At the rev-vdW-DF2//r²SCAN+rVV10 level, a neutral Ca atom on Ga's site in H-covered GaN(000-1) (H on three top atoms in four, 1.05 nm² cell) (remark: r2SCAN+rVV10 missed its lab check; includes a rearrangement of the surface; may include the trapping of the dopant's carrier; the polar slab has an unscreened field) shows a segregation energy from the sixth to the fourth atomic layer, negative if favourable of -0.16 eV.